First-principles data

[PBEsol] RbBe2F5 in C2, +3% shear strain between [010] and [100]: strain energy E_s = 0.769 meV/atom, shear stress = 0.569 GPa
[SevenNet-0 (machine-learned potential)] wolframite nickel tungstate, (001) in-plane biaxial strain of +2%, no out-of-plane cell relaxation (remark: not the ground state): strain energy E_s = 8.038 meV/atom, average in-plane normal stress (+ tensile, − compressive) = 5.547 GPa